rev-vdW-DF2 run on Se-site NH3 substitutional in a freestanding trigonal-prismatic (2H) WSe2 monolayer finished: most stable charge with Fermi level in mid gap = 0.00 e